Calculations on Ni₄La₂As₃P (P-4m2) with r²SCAN yield a La 5d PDOS at EF (states/eV/La atom) of 0.27, a La 4f PDOS at EF (states/eV/La atom) of 0.073, a Ni 3d PDOS at EF (states/eV/Ni atom) of 0.52, an As 4s PDOS at EF (states/eV/As atom) of 0.020, an As 4p PDOS at EF (states/eV/As atom) of 0.26 and a P 3p PDOS at EF (states/eV/P atom) of 0.19.
Calculations on the Ti-Nb compound TiNb₇ (I4/mmm) with r²SCAN yield a Ti 3d PDOS at EF (states/eV/Ti atom) of 1.95 and a Nb 4d PDOS at EF (states/eV/Nb atom) of 1.29.
Calculations on copper hafnium zirconium sulfide (CuHfZrS₄) (Imma) with r²SCAN yield a Cu 3d PDOS at EF (states/eV/Cu atom) of 0.066, a Hf 5d PDOS at EF (states/eV/Hf atom) of 0.77, a Zr 4d PDOS at EF (states/eV/Zr atom) of 1.23 and a S 3p PDOS at EF (states/eV/S atom) of 0.091.
Calculations on the Mo-Ni-Zn compound Mo₂Ni₉Zn (P4/mmm) with r²SCAN yield a Mo 4d PDOS at EF (states/eV/Mo atom) of 2.17, a Ni 3d PDOS at EF (states/eV/Ni atom) of 0.68 and a Zn 3d PDOS at EF (states/eV/Zn atom) of 0.005.
With r²SCAN, we obtain for the Ti-V-Mo compound TiV₅Mo₄ (P4/mmm) a Ti 3d PDOS at EF (states/eV/Ti atom) of 1.13, a V 3d PDOS at EF (states/eV/V atom) of 0.86 and a Mo 4d PDOS at EF (states/eV/Mo atom) of 0.49.
With r²SCAN+U, we obtain for rubidium magnesium manganese oxide (RbMg₄Mn₆O₁₅) (Im-3m) a Mn 3d PDOS at EF (states/eV/Mn atom) of 0.094 and an O 2p PDOS at EF (states/eV/O atom) of 0.036.
With r²SCAN, we obtain for the La-Ir-Al compound LaIr₂Al₉ (I4₁/amd) a La 5d PDOS at EF (states/eV/La atom) of 0.64, a La 4f PDOS at EF (states/eV/La atom) of 0.17, an Ir 5d PDOS at EF (states/eV/Ir atom) of 0.30 and an Al 3p PDOS at EF (states/eV/Al atom) of 0.22.
Calculations on Mg7In2Ga (P3m1) with r²SCAN yield an In 5s PDOS at EF (states/eV/In atom) of 0.027, an In 5p PDOS at EF (states/eV/In atom) of 0.78, a Ga 4s PDOS at EF (states/eV/Ga atom) of 0.039 and a Ga 4p PDOS at EF (states/eV/Ga atom) of 0.56.
With r²SCAN, we obtain for yttrium ruthenium germanide (YRu₂Ge₃) (Cmcm) an Y 4d PDOS at EF (states/eV/Y atom) of 0.35, a Ru 4d PDOS at EF (states/eV/Ru atom) of 0.38, a Ge 4s PDOS at EF (states/eV/Ge atom) of 0.037 and a Ge 4p PDOS at EF (states/eV/Ge atom) of 0.24.
Calculations on the Ti-Nb-Pt compound Ti₃NbPt₁₂ (P4/mmm) with r²SCAN yield a Ti 3d PDOS at EF (states/eV/Ti atom) of 1.20, a Nb 4d PDOS at EF (states/eV/Nb atom) of 1.95 and a Pt 5d PDOS at EF (states/eV/Pt atom) of 0.20.
Calculations on Mg4Rh5Ga (P4/mmm) with r²SCAN yield a Rh 4d PDOS at EF (states/eV/Rh atom) of 0.51, a Ga 4s PDOS at EF (states/eV/Ga atom) of 0.023 and a Ga 4p PDOS at EF (states/eV/Ga atom) of 0.23.
With r²SCAN, we obtain for MgPdPt4As (P4/mmm) a Pd 4d PDOS at EF (states/eV/Pd atom) of 0.29, a Pt 5d PDOS at EF (states/eV/Pt atom) of 0.31, an As 4s PDOS at EF (states/eV/As atom) of 0.032 and an As 4p PDOS at EF (states/eV/As atom) of 0.18.
With r²SCAN, we obtain for niobium nickel aluminum germanide (Nb₃NiAl₃Ge₂) (P-62m) a Nb 4d PDOS at EF (states/eV/Nb atom) of 0.60, a Ni 3d PDOS at EF (states/eV/Ni atom) of 0.17, an Al 3p PDOS at EF (states/eV/Al atom) of 0.077, a Ge 4s PDOS at EF (states/eV/Ge atom) of 0.003 and a Ge 4p PDOS at EF (states/eV/Ge atom) of 0.025.
With r²SCAN, we obtain for manganese titanium selenide (MnTi₅Se₁₀) (P-1) a Mn 3d PDOS at EF (states/eV/Mn atom) of 0.15, a Ti 3d PDOS at EF (states/eV/Ti atom) of 0.92 and a Se 4p PDOS at EF (states/eV/Se atom) of 0.075.
With r²SCAN+rVV10, we obtain for Sb₂Se (Cmm2) a Sb 5s PDOS at EF (states/eV/Sb atom) of 0.054, a Sb 5p PDOS at EF (states/eV/Sb atom) of 0.34 and a Se 4p PDOS at EF (states/eV/Se atom) of 0.19.
Calculations on the Au-Ga compound Au₂Ga₁₃ (P-1) with r²SCAN yield an Au 5d PDOS at EF (states/eV/Au atom) of 0.075, a Ga 4s PDOS at EF (states/eV/Ga atom) of 0.081 and a Ga 4p PDOS at EF (states/eV/Ga atom) of 0.29.